First-principles data

## Al$_{2}$BInNP$_{3}$ (Cm)
DFT-PBEsol results
mean atomic volume: 16.6 Å^3/atom

## BaO$_{6}$PRh (P312)
LDA+SOC results
largest on-site spin moment: 0.001 μ_B

## ordered Ta$_{0.75}$Nb$_{0.25}$AsS (Pm)
MACE-MPA-0 (machine-learned potential) results
frequency of the lowest Γ-point optical mode (negative values denote imaginary frequencies): 56.64 cm⁻¹

## NbSnS2Se2 (P-3m1), +2.4% biaxial strain in the (0001) plane, other dimensions held
r²SCAN+D3(BJ) results
DOS near E$_{F}$ (about ±0.2 eV): 0.400 states/eV per atom
total energy per atom referenced to zero strain: 13.24 meV/atom
mean biaxial stress (tension positive): 3.751 GPa

## Al$_{2}$In$_{2}$N$_{3}$Sb (Pm), +3% biaxial strain in the (100) plane
r²SCAN+SOC results
mean atomic volume: 17.3 Å^3/atom

## Sc3AlO (P63/mmc)
DFT-PBEsol results
E$_{form}$: -1.48 eV atom⁻¹

## CaGeTe$_{2}$ (C2/m)
DFT-r2SCAN results
a: 7.570 Å
lattice parameter b: 4.371 Å
unit-cell parameter c: 7.665 Å
density ρ: 5.102 g/cm3
⟨d$_{NN}$⟩: 3.072 Å
average bond length from Te to its 6 closest atoms: 3.107 Å

## Na2Li4AcScP4 (C2/m)
PET-OMat-S (machine-learned potential) results
transverse elastic wave velocity in the polycrystal: 3.179 km/s
Debye temperature (elastic): 393.7 K

## AlGa$_{4}$P$_{6}$Y (P3m1)
DFT (LDA) results
hole conductivity effective mass (directional harmonic mean): 0.344 m_e

## AlCl₃ (R3̄, no. 148), pressurized to 4.5 GPa
DFT (LDA) results
remark: without LO-TO splitting
top zone-centre optical mode: 473 cm⁻¹

## ordered Hg$_{0.6}$Zn$_{0.4}$Te (I$\bar{4}$m2)
DFT-HSE06 results
mean atomic volume: 32.7 Å^3/atom

## 3R-molybdenum diselenide (R3m), -2% uniaxial strain along [11-20]
r²SCAN+D3(BJ) results
mean atomic volume: 20.2 Å^3/atom

## Nb2Mn3Si (R-3m)
DFT-r2SCAN results
remark: without LO-TO splitting
top zone-centre optical mode: 476 cm⁻¹

## AgGaNi$_{2}$ (P4/mmm), on the lattice of PdNi2Ga
DFT-r2SCAN results
frequency of the lowest Γ-point optical mode (negative values denote imaginary frequencies): 96.00 cm⁻¹

## Nb5Ti (C2/m)
PET-OMAD-S (machine-learned potential) results
mean atomic volume: 17.3 Å^3/atom

## BeCd$_{3}$S$_{4}$ (P$\bar{4}$3m), +1% biaxial strain in the (001) plane, other dimensions held
DFT-r2SCAN results
⟨d$_{NN}$⟩: 2.315 Å
shortest Cd–neighbor distance in the first coordination shell: 2.552 Å
longest Cd–neighbour distance in the first coordination sphere: 2.555 Å